BaFe2As2, (101) film, about 8 Å thick, with P for the outermost As; DFT (PBE) (remark: doubtful: the cells may be in different spin or electronic states, so their differences needn't come from the stated change); mean distance to the nearest neighbour 2.454 Å; height between the outermost atoms 6.101 Å; distance from a replaced site to the nearest atom of the rest of the film 2.213 Å
orthorhombic HfMo2Si6(001) surface in #21, t_film = 6.5 Å; r2SCAN meta-GGA; mean distance to the nearest neighbour 2.522 Å; distance between the film's outermost nuclei 4.460 Å; shortest distance between two atoms 2.467 Å
orthorhombic In3P2As(010) surface in #44, t_film = 12.6 Å; r2SCAN meta-GGA; mean distance to the nearest neighbour 2.554 Å; distance between the film's outermost nuclei 11.02 Å; shortest distance between two atoms 2.524 Å
Li3Zn2SbO6 in C2/m, (010) surface, 4.5 Å film; DFT-LDA; mean distance to the nearest neighbour 1.926 Å; distance between the film's outermost nuclei 2.783 Å; shortest distance between two atoms 1.903 Å
tetragonal TiMoN(110) surface in #109, t_film = 5.9 Å; DFT (PBEsol); mean distance to the nearest neighbour 1.964 Å; distance between the film's outermost nuclei 4.488 Å; shortest distance between two atoms 1.868 Å
SnCrTe3, two-dimensional crystal; DFT (PBE); mean distance to the nearest neighbour 2.778 Å; height between the outermost atoms 3.473 Å; lattice constant a 7.072 Å; mean distance from Sn to its 4 nearest neighbours 2.798 Å
hexagonal close-packed Ni(0001) surface, t_film = 6.1 Å; DFT (PBE); mean distance to the nearest neighbour 2.471 Å; distance between the film's outermost nuclei 4.027 Å; shortest distance between two atoms 2.471 Å
ThCr2Si2-type SrCo2P2 in I4/mmm, (101) surface, 7.1 Å film; DFT (PBEsol); mean distance to the nearest neighbour 2.328 Å; distance between the film's outermost nuclei 6.013 Å; shortest distance between two atoms 2.104 Å
monoclinic ScVAs2Br2 in #6, two-dimensional crystal, number of layers: 2; PBE+D3(BJ); mean distance to the nearest neighbour 2.506 Å; height between the outermost atoms 9.503 Å; mean spacing of the layers 6.147 Å
monoclinic NbWS4 in #8, two-dimensional crystal, number of layers: 2; PBE+D3(BJ); mean distance to the nearest neighbour 2.419 Å; height between the outermost atoms 9.071 Å; mean spacing of the layers 5.913 Å
tetragonal W2MoSi6(110) surface in #139, t_film = 4.5 Å; DFT (PBEsol); mean distance to the nearest neighbour 2.521 Å; distance between the film's outermost nuclei 2.602 Å; shortest distance between two atoms 2.500 Å
AgP2BiSe6 in R-3, sheet, 4 layers; r2SCAN+D3(BJ); mean distance to the nearest neighbour 2.327 Å; height between the outermost atoms 23.60 Å; mean spacing of the layers 6.676 Å